Crystal & Symmetry & Case & Theory & Remark & Result \\
\hline
Cu(111) surface reaction iPr-MeAMD(ad) + N$_{2}$H$_{4}$(ad) → H(iPr-MeAMD)(ad) + NH$_{2}$NH(ad) & - & HiPr-amd: N,N'-diisopropylacetamidine, iPr-amd: N,N'-diisopropylacetamidinate & RPBE//rev-vdW-DF2 & not checked against measurements & ΔE$_{rxn}$ (species adsorbed separately) -0.13 eV \\
Rh(211) with adsorbed CCHCHCHCC & - & - & rev-vdW-DF2 & - & net charge of the adsorbed species by Bader analysis -0.82 e; work function shift on adsorption at 1 adsorbate per 1.07 nm² -0.55 eV; ω$_{max}$ of the adsorbate (harmonic) 3057 cm-1 \\
the aqueous equilibrium [Cu(H2O)6]²⁺ + C2H4NO2⁻ ⇌ [Cu(C2H4NO2)(H2O)4]⁺ + 2 H2O & - & ligand, in any protonation state: glycinate & ωB97M-V/C-PCM//B3LYP-D4 with no outer waters & the same calculation in ωB97M-V/SMD missed its lab check & common logarithm of the equilibrium binding constant at 25 °C 23.2 \\
clean beta-phase Mo$_{2}$N(001) substrate after SiCl$_{4}$ adsorption & - & molecularly adsorbed at 0.69 per nm² & r2SCAN+rVV10 & partly dissociated, with a bond stretched by over 18%; the surface is metastable, as it has a lower form; at best metastable, as a reacted form is lower in r2SCAN+rVV10 & length of the shortest adsorbate-to-surface Si-Mo bond 2.67 angstrom; length of the shortest adsorbate-to-surface Cl-Mo bond 2.52 angstrom; largest-magnitude change in Si-Cl bond length on adsorption (signed) 0.382 angstrom \\
scandium trialuminide & Pm$\bar{3}$m & unsupported (111) film with a thickness of 0.71 nm, made, slab of 3 atomic layers, ordered H adlayer (3.5 atoms/nm²) on the top surface & r2SCAN & - & H height above the topmost atom of the film 0.90 angstrom; minimum distance between adsorbed H and its nearest Al neighbor 1.88 angstrom; minimum distance between adsorbed H and its nearest Sc neighbor 2.03 angstrom \\
pyrrole adsorbed on Mo(110), with half a layer of O in threefold hollows (2×1) & - & coverage 0.89 per nm², intact & vdW-DF2 & not checked against measurements & adsorption energy (negative if bound) -0.70 eV \\
m-HfO$_{2}$($\bar{1}$11) surface with mixed hydroxylation, 2.3 bridging and 2.3 terminal OH per nm² & - & reaction O-H* + O-Hf(MeCp)2(OMe)* → (O)2Hf(MeCp)2* + MeOH (later ligand exchange; following O-H* + Hf(MeCp)2Me(OMe) → O-Hf(MeCp)2(OMe)* + CH4; the grafted Hf is bonded to one O of the surface), slab model with a 1.31 nm² lateral cell & RPBE//r2SCAN+rVV10 & r2SCAN+rVV10 missed its lab check on barriers; other bonds change too & E$_{act}$ 1.38 eV; reverse barrier from the adsorbed products 0.04 eV; E$_{a}$,overall incl. desorption (largest energy increase from any state to a later one) 1.38 eV \\
amorphous SiO2 with 4.1 OH per nm² & - & reaction O-H* + SiMe3(NC4H8) → O-SiMe2(NC4H8)* + CH4 (first ligand exchange), 1.45 nm² cell & transition-state theory on rev-vdW-DF2//r2SCAN+rVV10 & r2SCAN+rVV10 missed its lab check on barriers; a barrierless path may exist; one patch of a glass that a learned potential made; the reference surface relaxed to a lower form & log10[k(100 °C)/s⁻¹], starting from the adsorbed state -6.8; log10[k(200 °C)/s⁻¹], starting from the adsorbed state -2.8; log10[k(300 °C)/s⁻¹], starting from the adsorbed state -0.1; log10[k(400 °C)/s⁻¹], starting from the adsorbed state 1.7 \\
bare, unpassivated amorphous InGaZnO$_{4}$ & - & Si atom (in C6H15O3Si; bonded to 3 O, and to O of the surface) of reacted Si(OEt)4 (split into C6H15O3Si (on O and Zn) and C2H5O (on Zn)), coverage = 0.86/nm2 & PBEsol ΔSCF on r2SCAN+rVV10 geometries & its lab check passed, but had no case like this; one small patch, and a learned potential made the glass; other products may be lower & Si 2p3/2 BE (vs. E$_{vac}$ of the adsorbate-free surface, one-point calibration to experiment) 107.98 eV \\
gas-phase dissociation MgEt(OH) → Mg(OH) + C2H5 & - & - & ωB97M-V//ωB97X-D3(BJ) & not checked against measurements & bond dissociation energy at 0 K 2.51 eV \\
MoCl$_{5}$ on hydroxyl-covered rutile SnO$_{2}$ (110) with μ1-OH and bridging OH densities of 4.7 and 4.7 nm⁻², respectively & - & molecularly adsorbed at 0.78 per nm² & r2SCAN+rVV10 & - & length of the shortest adsorbate-to-surface Mo-O bond 2.08 angstrom; d$_{min}$(H···Cl) for O-H···Cl hydrogen bonds donated by the surface 2.23 angstrom; largest-magnitude change in Mo-Cl bond length on adsorption (signed) 0.114 angstrom \\
Ru(0001) slab with an ordered (2×2) overlayer of O adatoms in threefold hcp positions (¼ monolayer) & - & surface Ru atom (bonded to 9 Ru, and to C of the adsorbate; 1.1 Å below the adsorbate-free surface's top heavy atom) beside reacted COS (split into CO (on Ru) and S (on Ru)), coverage = 0.99/nm2 & r2SCAN ΔSCF on r2SCAN+rVV10 geometries & its lab check passed, but had no case like this; other products may be lower & Ru 3d5/2 binding energy (referenced to the Fermi level, calibrated to one measured line) 279.74 eV; Ru 3d5/2 BE shift from the substrate signal -0.26 eV; Ru 3d5/2 BE shift from the substrate line (initial-state part only) -0.41 eV; final-state component of the Ru 3d5/2 CLS (referenced to the substrate line) 0.15 eV \\
interstitial O$_{2}$ molecule in 2:1:1 amorphous In-Ga-Zn oxide (ratio In:Ga:Zn) & - & charge -2, as a peroxide ion, with O bonded to Zn at 2.04 Å, Zn at 2.26 Å, In at 2.48 Å, and O bonded to Ga at 2.08 Å, In at 2.29 Å & r2SCAN & a learned potential made the glass & oxygen–oxygen bond length 1.486 angstrom; maximum harmonic wavenumber ν̃_max of the defect atoms, host held fixed 861 cm-1; average Bader effective charge of the O in question -0.72 e \\
product complex (PC) for the ligand exchange GaF$_{3}$(g) + Si$_{2}$H$_{6}$(g) → GaHF$_{2}$(g) + SiH$_{3}$SiH$_{2}$F(g) & - & spin singlet & ωB97X-D3(BJ) & - & Si–F separation for the bond created by the reaction 1.68 angstrom; Mayer bond order (MBO) of the Si–F bond created during the reaction 0.82 \\
gaseous CrOCl3 & - & name: trichlorooxochromium & B2GP-PLYP-D3(BJ)//ωB97X-D3(BJ) & not checked against measurements; spin-contaminated & vertical first electron affinity 4.40 eV; adiabatic EA 4.89 eV \\
Si$_{27}$C$_{18}$O$_{45}$H$_{54}$ model of organosilicate glass (SiCOH) with a methyl-to-silicon ratio of 2:3 & - & reaction Si-CH3 + H2S → Si-SH + CH4 of one molecule with one Si-CH3 bond, arithmetic mean across 3 typical bonds & PBE0-D3(BJ) on r2SCAN+rVV10 geometries & barely checked against measurements; the glass is a bond-switching model; probably about 0.2 eV too low, to judge by coupled cluster on molecules & energy of the transition state with respect to the separated reactants (free molecule and glass) 2.29 eV; reaction barrier measured from the molecule's most stable state beside the bond 2.58 eV \\
CH$_{3}$CHCH* → CH$_{2}$CHCH* + H* on Al/Ir-terminated IrAl(110) & - & - & rev-vdW-DF2 & - & d(C–H) at the transition state for the bond being cleaved 1.48 angstrom; imaginary frequency of the transition state (magnitude, rigid slab) 776 cm-1; net Bader charge on the adsorbate in the activated complex -0.45 e; ZPVE correction to the forward barrier height -0.13 eV \\
gas-phase reaction CoCp(C2H4)2 + H2 → CoH(C2H4)2 + CpH & - & - & PBE0-D3(BJ) & not checked against measurements; a ground state's spin is unsure & ΔH_298K for the reaction 127.8 kJ/mol; reaction entropy at 298 K and 1 bar 91 J/(mol K) \\
dissociative ionization of gas-phase RuI$_{3}$ by electron impact to give RuI$_{2}$⁺ + I + 2e⁻ & - & - & B2GP-PLYP-D3(BJ)//ωB97X-D3(BJ) & not checked against measurements; includes a large, rough spin-orbit shift; a ground state's spin is unsure & thermochemical onset at 0 K 10.43 eV \\
gas-phase dissociative ionization e⁻ + GaMe2Et → GaMe2⁺ + C2H5 + 2 e⁻ & - & - & CCSD(T)//ωB97X-D3(BJ) & not checked against measurements & thermochemical onset at 0 K 9.03 eV \\
wolfram & Im$\bar{3}$m & migration of the sulfur interstitial & r2SCAN + harmonic transition-state theory & not checked against measurements; the barrier differs much at the rougher settings that chose the path; most of the impurity would be trapped at vacancies, so a measured diffusivity would be lower & log₁₀ D (D in m²/s) at 100 °C -9.9; log₁₀ D (D in m²/s) at 400 °C -8.6; log₁₀ D (D in m²/s) at 800 °C -8.1; diffusion E$_{a}$ (local Arrhenius slope, 400 °C) 0.21 eV; log10 of the diffusion pre-exponential factor D$_{0}$ (m²/s) at 400 °C -7.1 \\
Ge_N defect in a freestanding h-BN monolayer & - & - & HSE06 & such sites, shapes and spins missed their lab check & μ$_{spin}$, net, at charge -1 0.0 μ_B; nearest-neighbor Ge–B distance in charge state -1 2.02 angstrom; Bader net charge on germanium in charge state -1 0.06 e \\
β-trisilicon tetranitride & - & complex formed by hydrogen in an interstitial position and a titanium substitutional on silicon, q = 0, S = 1/2, approximate Cs symmetry & HSE06 & - & net unpaired spin on all hydrogen atoms combined 0.01 electrons; net unpaired spin on all nitrogen atoms combined 0.07 electrons; net unpaired spin on all silicon atoms combined 0.05 electrons; net unpaired spin on all titanium atoms combined 0.86 electrons \\
diamond cubic Si & Fd-3m & interstitial Zr, charge +2, spin 1, about C3v symmetry, nucleus: Si with 4 Si at 2.35 to 2.36 Å, 5.97 Å from the atom with the most spin, mean of 3 alike & r2SCAN on HSE06 geometries & the isotropic part lacks core polarization & ²⁹Si Fermi contact term -6.39 MHz; anisotropic ²⁹Si hyperfine constant b (A∥ = a + 2b) -0.35 MHz \\